Calculated properties

| compound | case | method | remark | NQCC C_Q for ¹⁷O [MHz] |
|---|---|---|---|---|
| low-density amorphous InGaZnO₄ (4.75 g/cm³) | O atom (bonded to 2 Ga and 1 Zn; 3.38 Å from the defect) at an O vacancy holding two H (charge +2; as one H on metal and a hydroxyl; the missing O was bonded to 2 In and 1 Zn; nearest metals In at 2.0 Å, Zn at 2.5 Å, Zn at 2.8 Å, Zn at 3.7 Å and Ga at 4.0 Å) | LAK on r2SCAN geometries | such values missed their lab check; a learned potential made the glass; includes a lasting rearrangement of the glass | 3.94 |